Simulation summary

Within transition-state theory on optB88-vdW//r2SCAN+rVV10, tetrakis(dimethylamido)hafnium adsorbed on a full inhibitor layer of benzenethiol (bound by PhSH → C6H5* + S* + ½ H2; 1.9 per nm²), less one molecule per cell, on Ru(0001) (clean surface) (supercell area of 1.57 nm²) (remark: not checked against measurements; with estimated vibrations) is found to have an Arrhenius desorption activation energy of the intact molecule at 250 °C of 1.60 eV, a decadic logarithm of the molecular desorption rate constant in s⁻¹ at 150 °C of 4.5, a decadic logarithm of the molecular desorption rate constant in s⁻¹ at 250 °C of 8.2 and a decadic logarithm of the molecular desorption rate constant in s⁻¹ at 350 °C of 10.7.
Within transition-state theory on HSE06-D3(BJ)//r2SCAN+rVV10, bis(ethylcyclopentadienyl)ruthenium adsorbed on a full inhibitor layer of 2,2,6,6-tetramethyl-3,5-heptanedione (enol) (bound by Hthd + NH2* → C11H19O2* + NH3; 1.7 per nm²), less one molecule per cell, on NH₂/NH-terminated amorphous Si₃N₄ (4.3 NH₂/nm², 4.3 NH/nm²) (supercell area of 1.16 nm²) (remark: not checked against measurements; crowded by its periodic images; one patch of a glass that a learned potential made; the reference layer relaxed to a lower form; the slab has a lower form; with estimated vibrations) is found to have an Arrhenius desorption activation energy of the intact molecule at 250 °C of 0.95 eV, a decadic logarithm of the molecular desorption rate constant in s⁻¹ at 150 °C of 6.9, a decadic logarithm of the molecular desorption rate constant in s⁻¹ at 250 °C of 9.1 and a decadic logarithm of the molecular desorption rate constant in s⁻¹ at 350 °C of 10.5.
Within transition-state theory on r2SCAN+rVV10, bis(ethylcyclopentadienyl)ruthenium adsorbed on AlN(0001), with NH2 on three in four of the top Al atoms and NH3 on the rest (1.00 nm² cell) (remark: not checked against measurements; crowded by its periodic images; the polar slab has an unscreened field) is found to have an Arrhenius desorption activation energy of the intact molecule at 250 °C of 0.71 eV, a log10 of the prefactor of molecular desorption in s⁻¹ at 250 °C of 17.3, a decadic logarithm of the molecular desorption rate constant in s⁻¹ at 150 °C of 8.9, a decadic logarithm of the molecular desorption rate constant in s⁻¹ at 250 °C of 10.5, a decadic logarithm of the molecular desorption rate constant in s⁻¹ at 350 °C of 11.6 and a decadic logarithm of the molecular desorption rate constant in s⁻¹ at 450 °C of 12.3.
Dichlorodimethylsilane adsorbed on SiOCH model surface of methylated a-SiO₂ (2.8 Si-CH₃/nm², 1.4 OH/nm²) (supercell area of 1.45 nm²) was studied in transition-state theory on HSE06-D3(BJ)//r2SCAN+rVV10 (remark: not checked against measurements; one patch of a glass that a learned potential made; the slab may have a lower form), where its Arrhenius desorption activation energy of the intact molecule at 250 °C equals 0.60 eV, its decadic logarithm of the molecular desorption rate constant in s⁻¹ at 150 °C equals 9.2, its decadic logarithm of the molecular desorption rate constant in s⁻¹ at 250 °C equals 10.6, its decadic logarithm of the molecular desorption rate constant in s⁻¹ at 350 °C equals 11.5 and its decadic logarithm of the molecular desorption rate constant in s⁻¹ at 450 °C equals 12.1.